Crystal  System  Theory  Remark  Mixing enthalpy ΔH_mix with respect to PtSe₂ and PtS₂ in the same 2D structure [meV/atom]
Pt₃Se₄S₂  freestanding sheet  PET-MAD-S 1.6 (machine-learned potential)  doubtful: the cell and its end members may not have kept one structure  5.370
Pt₃Se₂S₄  freestanding sheet  DFT (r2SCAN)  doubtful: it includes the strain energy of another functional's geometry  3.815